ScPdSi (Pnma), (001) facet, film 14.9 angstroms in thickness
functional: MS0
average DOS within approximately ±0.2 eV of the Fermi level: 0.653 states/eV per atom

V4Cr (R-3m)
functional: r2SCAN-L
average DOS within approximately ±0.2 eV of the Fermi level: 1.388 states/eV per atom

RuNi4Al5 (C2/m)
functional: PBEsol
average DOS within approximately ±0.2 eV of the Fermi level: 0.490 states/eV per atom

Cd3S2O (Cc)
functional: optB88-vdW
remark: doubtful: it includes the strain energy of another functional's geometry
mixing energy relative to CdO and CdS in the P63mc structure: 23.62 meV per atom